| crystal | symmetry | case | functional | result |
|---|---|---|---|---|
| WF3 | P63/mcm | - | r2SCAN+rVV10 | ΔE_f -2.05 eV per atom |
| BaThAt6 | P1 | non-spin-polarized | DFT (r2SCAN) | calculated density 6.08 g/cc |